Computed values

| Formula | Symmetry | Case | Method | Result |
|---|---|---|---|---|
| TiCeO2S | P4/mmm | - | PBE | calculated density 5.557 g/cm^3; average nearest-neighbour interatomic distance 2.229 Å; cell length a 3.966 Å; c-axis lattice parameter 4.790 Å; ⟨d_NN⟩ (Ce site, 12-fold coordination) 3.007 Å |
| ordered ZnS0.5Se0.5 | P-4m2 | +0.5% (001) biaxial strain | Stillinger-Weber (force field) | V/N 21.6 Å3/atom |